{"formula": "Ba2ScSbO6", "sg": "Fm-3m, cubic", "xc": "r2SCAN", "crystal density [g/cm³]": 6.42, "signed distance to the hull of all other phases (positive above) [meV per atom]": -126, "E_coh per atom [eV/atom]": 5.72, "measured": "Ba2ScSbO6 (tetragonal): density = 6.54 g/cm³"}
{"formula": "Y2In", "sg": "P63/mmc", "xc": "PBE", "crystal density [g/cm³]": 5.68, "signed distance to the hull of all other phases (positive above) [meV per atom]": -3, "E_coh per atom [eV/atom]": 3.96, "total DOS at the Fermi energy [per eV per atom]": 1.32}
{"formula": "NdNiBN", "sg": "P4/nmm", "xc": "r2SCAN", "crystal density [g/cm³]": 7.63, "signed distance to the hull of all other phases (positive above) [meV per atom]": -30, "total DOS at the Fermi energy [per eV per atom]": 0.37}
{"formula": "UTiO5", "sg": "P222_1, orthorhombic", "xc": "r2SCAN+rVV10", "crystal density [g/cm³]": 6.56, "signed distance to the hull of all other phases (positive above) [meV per atom]": 121, "E_coh per atom [eV/atom]": 6.79}
{"formula": "CaBe2Ge2-type NdNi2As2", "xc": "LDA", "crystal density [g/cm³]": 8.71, "total DOS at the Fermi energy [per eV per atom]": 0.33}
{"formula": "Mg2Pt2GeSi", "sg": "P2_1/m, monoclinic", "xc": "r2SCAN", "crystal density [g/cm³]": 9.04, "signed distance to the hull of all other phases (positive above) [meV per atom]": 19, "E_coh per atom [eV/atom]": 4.60, "total DOS at the Fermi energy [per eV per atom]": 0.28}
{"formula": "CdSb2O6", "sg": "P-31m, trigonal", "xc": "r2SCAN", "crystal density [g/cm³]": 6.49, "signed distance to the hull of all other phases (positive above) [meV per atom]": -47, "E_coh per atom [eV/atom]": 4.12}
{"formula": "LaIrSi3", "sg": "I4mm, tetragonal", "xc": "r2SCAN", "crystal density [g/cm³]": 7.60, "signed distance to the hull of all other phases (positive above) [meV per atom]": -60, "E_coh per atom [eV/atom]": 5.91, "total DOS at the Fermi energy [per eV per atom]": 0.31}
{"formula": "ThNCl", "sg": "P4/nmm", "xc": "r2SCAN+D4", "crystal density [g/cm³]": 8.06}
{"formula": "LaYAc2O6", "sg": "P2_1/c, monoclinic", "xc": "r2SCAN", "crystal density [g/cm³]": 7.57, "signed distance to the hull of all other phases (positive above) [meV per atom]": 41, "E_coh per atom [eV/atom]": 6.87}
{"formula": "rock-salt YO", "xc": "r2SCAN+rVV10", "crystal density [g/cm³]": 6.37, "signed distance to the hull of all other phases (positive above) [meV per atom]": 195, "E_coh per atom [eV/atom]": 6.67, "total DOS at the Fermi energy [per eV per atom]": 0.38}
{"formula": "Sr2W6P9", "sg": "P-62m, hexagonal", "case": "spin-unpolarized", "xc": "PBE", "crystal density [g/cm³]": 8.36, "E_coh per atom [eV/atom]": 5.52, "total DOS at the Fermi energy [per eV per atom]": 0.32}